crystal	space group	system	method	result
Co3Pd2	P3m1	Fe substituting for Co (site 6 of 6), 5.56% Fe	TM	DOS within ~0.4 eV of EF 0.869 states/eV per atom; spin polarisation in the vicinity of the Fermi level -61.07 %; M_tot per cell 37.09 μ_B; largest local spin magnetic moment μ_spin 2.981 μ_B
Ta4MoS3Se7	Cm	-	MS1	DOS within ~0.4 eV of EF 0.526 states/eV per atom